Computed values

We ran BEEF-vdW on rescaled rev-vdW-DF2 geometries on P in place of one Al atom 4.3 Å below the Al/Rh-terminated RhAl(110) surface (remark: the same calculation in rev-vdW-DF2 missed its lab check on pure metals) and found that its formation energy of substitutional P at the Al site relative to PH3(g) − 3/2 H2(g) and Al(s) is 2.00 eV. We ran RPBE on rescaled rev-vdW-DF2 geometries on W-doped Mo(110) (one substitutional dopant, site 4.4 Å below the surface) (remark: the same calculation in rev-vdW-DF2 missed its lab check on pure metals) and found that its formation energy of substitutional W on the Mo site (referenced to the elemental solids) is 0.00 eV.